Computed values

| Crystal | Space group | Case | Functional | Remark | Surface energy γ [J m⁻²] |
|---|---|---|---|---|---|
| VZrHf₂N₄(11-20) | R3m, rhombohedral | 6.3-Å-thick slab | PET-MAD-S 1.6 (machine-learned potential) | - | 2.65 |
| YB2C | Pbam | (010) surface, 13.6 Å film | optB86b-vdW | doubtful: it includes the strain energy of another functional's geometry | 2.98 |
| AgFeY₃(010) | P2₁/m, monoclinic | 7.6-Å-thick slab | SG4 | doubtful: it includes the strain energy of another functional's geometry | 1.09 |
| Ga₄Au₂Sc₃(001) | C2/m, monoclinic | 21.9-Å-thick slab | DFT-HSE06 | doubtful: it includes the strain energy of another functional's geometry | 1.13 |
| Al₂CuPd(110) | Fm-3m, cubic | 8.5-Å-thick slab | MACE-MPA-0 (machine-learned potential) | - | 1.03 |
| Ca4Al2N | I41/amd | (110) surface, 8.5 Å film | TM | doubtful: it includes the strain energy of another functional's geometry | 1.08 |
| ZnAu₂Mg₃(101) | P4/mmm, tetragonal | 9.4-Å-thick slab | DFT-r2SCAN | - | 1.10 |
| ZnNiRhHf(100) | I-4m2, tetragonal | 10.1-Å-thick slab | AM05 | doubtful: it includes the strain energy of another functional's geometry | 2.39 |
| SnIn₂Ni₆Sb(11-20) | P-6m2, hexagonal | 8.3-Å-thick slab | DFT (LDA) | doubtful: it includes the strain energy of another functional's geometry | 1.40 |
| Al₂HfSc₄(10-11) | R-3m, rhombohedral | 8.2-Å-thick slab | SOGGA | doubtful: it includes the strain energy of another functional's geometry | 1.69 |
| ZnHg₂Se₃(11-20) | P3m1, trigonal | 10.5-Å-thick slab | PET-MAD-S 1.6 (machine-learned potential) | - | 0.23 |
| MoNbTi₂C₄(11-20) | R-3m, rhombohedral | 7.7-Å-thick slab | DFT-HSE06 | doubtful: it includes the strain energy of another functional's geometry | 3.42 |
| Mo₂VTiN₄(11-20) | P-6m2, hexagonal | 5.6-Å-thick slab | HSE12 | doubtful: it includes the strain energy of another functional's geometry | 2.70 |
| Cs2NiH4 | I4/mmm | (100) surface, 9.1 Å film | DFT-PBEsol | - | 0.20 |
| HgMg₂S₃(010) | Fdd2, orthorhombic | 12.1-Å-thick slab | DFT-HSE06 | - | 0.42 |
| Mo₄Ti(0001) | R-3m, rhombohedral | 4.5-Å-thick slab | DFT-HSE06 | doubtful: it includes the strain energy of another functional's geometry | 3.08 |